First-principles data

Task: estimate the HISS result for a regular Si-Si bond near the interface of nitrided SiO2 on Si(001) (1.2 Å into the Si from interface 1, total charge 0, reaction: Si-Si + HCl → Si-Cl + H-Si) (remark: one path at one site in one model; a route with other bond changes is lower; more than one step, with one saddle converged; not checked against measurements).
Answer: ETS relative to neutral site + HCl(g) 1.94 eV